Simulation summary

The (001) surface of Ta12Nb3Hg3N7 (C2/m) was studied in DFT-r2SCAN, where its electron work function equals 4.68 eV.
a (001)-oriented TaIr$_2$ surface (Pnma) was studied in DFT-r2SCAN, where its electron work function equals 4.04 eV.
Within r²SCAN+rVV10, the (10-11) surface of Rb2Na (P63/mmc) is found to have an electron work function of 2.18 eV.
Within r²SCAN+rVV10, a (10-14)-oriented CaTaN$_2$ surface (R-3m) is found to have an electron work function of 1.93 eV.
Within r²SCAN+rVV10, a (10-13)-oriented CeNi$_3$ surface (P6$_3$/mmc) (no spin) is found to have an electron work function of 3.58 eV.
Within r²SCAN+rVV10, the (101) surface of TiZnGa2 (P4/mmm) is found to have an electron work function of 4.16 eV.
Within r²SCAN+rVV10, a (010)-oriented AgBi$_3$ surface (Imm2) is found to have an electron work function of 4.08 eV.
Within r²SCAN+rVV10, a (11-22)-oriented Sc$_3$Zr$_2$Bi$_3$ surface (P6$_3$/mcm) is found to have an electron work function of 3.58 eV.